DFT results

With DFT-LDA, we obtain for B2 YRh (#221) a Rh spin moment of 0.00 Bohr magnetons.

Calculations on NaYTe<sub>4</sub>O<sub>10</sub> (#133) (with r2SCAN cell and atomic positions) with G₀W₀@PBE yield a calculated lowest direct bandgap of 5.08 eV.

With optB88-vdW, Reuss's bound, as under hydrostatic pressure, we obtain for Ca<sub>2</sub>CuO<sub>3</sub> (#71) a bulk modulus of 114 GPa.

Calculations on C15 ZrZn<sub>2</sub> (#227) with r2SCAN+D3 yield a Zr spin moment of 0.69 Bohr magnetons.

Calculations on CsCl-type CsBr (#221) with B3LYP yield a high-frequency dielectric constant of 2.68. In the lab, it shows an electronic permittivity of 2.78.

Calculations on Tm<sub>2</sub>CdS<sub>4</sub> (#227) (with r2SCAN cell and atomic positions) with DD-RSH-CAM (remark: 4f levels left out) yield a calculated lowest direct bandgap of 2.69 eV. Experimentally, it has a band gap of 2.4 eV (spinel).

With DFT-LDA, we obtain for weissbergite (TlSbS<sub>2</sub>) a formation energy from the elements of -0.33 eV per atom.

With MS2, we obtain for YAlO<sub>3</sub> perovskite a modulus of elasticity in shear (isotropic) of 123 GPa, an E (polycrystalline average) of 308 GPa, an isotropic transverse contraction ratio of 0.252, a c<sub>11</sub> of 310 GPa, a c<sub>12</sub> of 135 GPa and a c<sub>13</sub> of 130 GPa.